Calculations on TaAu2Cu (110) (P4mm, tetragonal) (film thickness 10.1 Å) with MS-PBEl yield an electron work function of 4.6 eV.
With HSE12s, we obtain for LaRhSn2 (100) (Cmcm, orthorhombic) (film thickness 11.3 Å) an electron work function of 3.8 eV.
Calculations on the (110) surface of Ba2Pt3 (Cmce) (7.3 Å film) with AM05 yield an electron work function of 2.1 eV.
Calculations on Y2NiZn (110) (P4/mmm, tetragonal) (film thickness 4.8 Å) with r2SCAN yield an electron work function of 3.2 eV.
With PBEsol, we obtain for VCr (010) (Cmmm, orthorhombic) (film thickness 10.4 Å) an electron work function of 4.9 eV.
With PBEsol, we obtain for Mo3CoNi2Si3 (100) (Imm2, orthorhombic) (film thickness 7.4 Å) an electron work function of 4.9 eV.
With r2SCAN+SOC, we obtain for Sr2CaAu (010) (Pnma, orthorhombic) (film thickness 20.6 Å) an electron work function of 2.6 eV.
With r2SCAN+SOC, we obtain for VMo3 (110) (Fm-3m, cubic) (film thickness 6.5 Å) an electron work function of 4.8 eV.
Calculations on the (101) surface of Ti5RhSb2 (I4/mcm) (11.5 Å film) with HSE06 yield an electron work function of 3.8 eV.
Calculations on the (101) surface of Ti5MnRh4 (P4/mmm) (8.7 Å film) with PBEsol yield an electron work function of 3.8 eV.
With PBEsol, we obtain for a (110) film of HoPO4 (about 10 Å thick, with S for the outermost O) an electron work function of 5.7 eV.
With PBEsol, we obtain for Ta4WCr (110) (P4/mmm, tetragonal) (film thickness 4.5 Å) an electron work function of 4.6 eV.